LiMg<sub>3</sub>(PO<sub>4</sub>)(P<sub>2</sub>O<sub>7</sub>) (space group Pnma, orthorhombic) | r2SCAN meta-GGA | conduction-band effective mass: 0.50 m₀
CsTmZnTe3 (space group Cmcm) | r2SCAN+rVV10 | conduction-band effective mass: 0.49 m₀
Tl<sub>3</sub>Mn<sub>2</sub>Cl<sub>2</sub>F<sub>5</sub> (space group I4/mmm, tetragonal) | r2SCAN+U+rVV10 | conduction-band effective mass: 0.58 m₀
C<sub>2</sub>H<sub>3</sub>K<sub>2</sub>O<sub>5</sub>P (space group P2<sub>1</sub>/c, monoclinic) | r2SCAN+rVV10 | conduction-band effective mass: 15.00 m₀
ordered Cs<sub>0.5</sub>K<sub>0.375</sub>Li<sub>0.125</sub>Br (space group R-3m, rhombohedral) | r2SCAN+rVV10 | conduction-band effective mass: 0.40 m₀
Li<sub>2</sub>CeNdSe<sub>4</sub> (space group P2/m, monoclinic) | r2SCAN+rVV10 | conduction-band effective mass: 0.53 m₀
Pb<sub>2</sub>MgO<sub>2</sub>Cl<sub>2</sub> (space group C2/m, monoclinic) | r2SCAN+rVV10 | conduction-band effective mass: 0.44 m₀
CsPdCl3 (space group Pm-3m) | r2SCAN+rVV10 | conduction-band effective mass: 0.55 m₀
C<sub>18</sub>H<sub>13</sub>NO<sub>2</sub> (space group P-1, triclinic) | r2SCAN+rVV10 | conduction-band effective mass: 25.00 m₀
Na<sub>2</sub>CeAcSe<sub>4</sub> (space group P2/m, monoclinic) | r2SCAN+rVV10 | conduction-band effective mass: 18.00 m₀
ErTmAg<sub>2</sub>Te<sub>4</sub> (space group Cmm2, orthorhombic) | r2SCAN+rVV10 | conduction-band effective mass: 0.52 m₀
Cs<sub>2</sub>In<sub>4</sub>O<sub>7</sub> (space group P-31m, trigonal) | r2SCAN meta-GGA | conduction-band effective mass: 0.27 m₀